crystal, symmetry, case, functional, remark, result
Zr2O3S, P4/nmm, gap: HSE06, "Meep, on r2SCAN with the gap of HSE06", -, mask's difference in best focus between two pitches 7.7 nm; contrast of the mask's dense lines 99.2 %
Ca3Al2C2O2, R-3m, (10-17) surface, DFT (r2SCAN), -, ionization energy 2.88 eV
NbGe, No. 63, -, DFT (r2SCAN), -, calculated band gap 0.00 eV
Ca3YCu4O8, No. 139, -, DFT (r2SCAN), -, least plasma energy over polarisations 0.46 eV; ratio of the second-greatest to the greatest of the three principal plasma energies 1; share of sunlight that a flat surface absorbs 60 %; transmittance of daylight through a film 10 nm thick 89 %; plasmonic quality −ε1/ε2 at 633 nm 0.00; reflectance at 633 nm 43 %
BaIn4Se7, No. 31, temperature: 300, Boltzmann equation in the hybrid HSE06, -, "mean lattice thermal conductivity at 300 K by the Boltzmann equation in HSE06 0.56 W/(m K); lattice thermal conductivity in its worst direction at 300 K by the Boltzmann equation in HSE06 0.39 W/(m K); ratio of the best direction's lattice thermal conductivity to the worst's at 300 K by the Boltzmann equation in HSE06 1.95; mean width of the phonons, as a share of their frequency, at 300 K by the Boltzmann equation in HSE06 2.82 %; share of the lattice thermal conductivity that is tunnelling between modes at 300 K by the Boltzmann equation in HSE06 20.19 %"
LaCoTeO6, P6322, -, DFT (r2SCAN), -, "mean linear thermal expansion at 300 K in the full quasi-harmonic approximation by r2SCAN 4.1 10⁻⁶/K; share of the positive part of the expansion at 300 K that modes with a negative Grüneisen parameter cancel, by r2SCAN 4 %; ratio of the lattice thermal conductivity to the linear expansion at 300 K in r2SCAN 3.00 MW/m"
Gd2Mo4O15, No. 2, -, DFT (r2SCAN), -, shear modulus 33 GPa; Young's modulus 84 GPa
Sn4GeSiSe3S5, No. 1, -, r2SCAN+rVV10, -, magnetic moment 0.00 μB per atom
K3NaGa4O8, No. 29, -, DFT (r2SCAN), -, magnetic moment 0.00 μB per atom
Hf3Ni3AlGeAs, No. 20, -, DFT (r2SCAN), with spin-orbit coupling, energy above competing phases 42 meV/atom
BaCo(SO4)2, R-3, -, hybrid DFT (HSE06), -, volume 12.9 Å³ per atom
PbHfV2O8, P-1, -, DFT (r2SCAN), -, shear modulus 44 GPa; Young's modulus 116 GPa
CoNi3P8, No. 148, "(0001) surface plane, no spin", DFT (r2SCAN), -, surface energy 1.38 J/m²
Li2LaScCd2Sb2As2, No. 164, "temperature: 300, bands: hse06, doping: 20", r2SCAN's bands fitted to HSE06's (with spin-orbit coupling), -, "band gap of the bands used, in HSE06 with spin-orbit coupling, negative for an overlap 0.36 eV"
NaAl4W3Re4O27, No. 26, (110) surface plane, DFT (r2SCAN), -, work function 5.75 eV
AlTaO4, I41/a, -, "r2SCAN, of the electrons alone, at long wavelengths", -, birefringence 0.016; refractive index 2.159